{"compound": "wurtzite AlN with Sr on 25% of the cation sites and Zr on 25% of the cation sites", "system": "stress-free, one quasi-random Al24Sr12Zr12N48 cell", "method": "r²SCAN", "remark": "the same calculation in r2SCAN+rVV10 missed its lab check", "electromechanical coupling kt² [%]": 15.1}
{"compound": "wurtzite AlN with Mg on 4.17% of the cation sites and O on 4.17% of the anion sites", "system": "stress-free, one quasi-random Al46Mg2N46O2 cell", "method": "r²SCAN", "remark": "the same calculation in r2SCAN+rVV10 missed its lab check", "electromechanical coupling kt² [%]": 7.1}
{"compound": "lutetium-doped wurtzite Ga0.75Sc0.25N (12.5% of cation sites)", "system": "stress-free, one quasi-random Ga30Sc12Lu6N48 cell", "method": "LDA", "remark": "not checked against measurements", "electromechanical coupling kt² [%]": 18.1}
{"compound": "lutetium-doped wurtzite AlN (33.3% of cation sites)", "system": "(0001) film at -2% biaxial strain, one quasi-random Al32Lu16N48 cell", "method": "LDA", "remark": "the same calculation in r2SCAN+rVV10 missed its lab check", "electromechanical coupling kt² [%]": 9.9}
{"compound": "lutetium-doped wurtzite GaN (25% of cation sites)", "system": "stress-free, one quasi-random Ga36Lu12N48 cell", "method": "r²SCAN", "remark": "not checked against measurements", "electromechanical coupling kt² [%]": 6.9}
{"compound": "wurtzite GaN with Li on 8.33% of the cation sites and Nb on 8.33% of the cation sites", "system": "stress-free, one quasi-random Ga40Li4Nb4N48 cell", "method": "HSE06", "remark": "not checked against measurements", "electromechanical coupling kt² [%]": 1.3}
{"compound": "wurtzite Al0.75Sc0.25N with C on 2.08% of the anion sites and O on 2.08% of the anion sites", "system": "stress-free, one quasi-random Al36Sc12CN46O cell", "method": "LDA", "remark": "the same calculation in r2SCAN+rVV10 missed its lab check", "electromechanical coupling kt² [%]": 21.0}
{"compound": "boron-doped wurtzite GaN (16.7% of cation sites)", "system": "(0001) film at +3% biaxial strain, one quasi-random Ga40B8N48 cell", "method": "GGA-PBEsol", "remark": "not checked against measurements", "electromechanical coupling kt² [%]": 3.1}